DFT results

tetragonal Hf6FeNi in I4/mmm by PET-OMat-S (machine-learned potential) (remark: without LO-TO splitting) -> highest phonon wavenumber at q = 0 (without LO–TO splitting) 159 cm-1
rhombohedral Cd2Zn5Te7 in R3m by r2SCAN -> computed largest energy gap near the Fermi level 1.370 eV, computed energy of the lowest unoccupied state relative to the highest occupied state 1.370 eV
tetragonal ordered HgS0.5Te0.5 in I-42d, (110) surface, film 8.8 angstroms in thickness by N12-SX -> ionization energy 5.44 eV
VTe5, bromine substituting for tellurium (6-fold site) in a sheet, substituted fraction x = 1/30 by r2SCAN (remark: doubtful) -> electron work function 4.46 eV